Calculated properties

TiHf2NbO8 (C2/m) was studied in PET-OMat-S (machine-learned potential) (remark: without LO-TO splitting), where its highest zone-center phonon equals 772 cm⁻¹. Li2TaNbO6 (R3) (-3% uniaxial strain along [0001]) was studied in DFT (PBEsol) (remark: doubtful), where its electron effective mass equals 1.34 electron masses. Within B3LYP, Sr₂SnTiO₆ (No. 123) (initial symmetry P4mm) is found to have a theoretical band gap of 3.63 eV. Within DFT (PBEsol), AgHF2 (R-3m) (at 12 GPa) (remark: doubtful; without LO-TO splitting) is found to have a highest zone-center phonon of 2100 cm⁻¹.